Formula	Symmetry	System	Method	Volume [Å³/atom]
Mo₃ReS₇Se	P3m1	-1% biaxial strain in the (0001) plane	PBE+D3(BJ)	17.2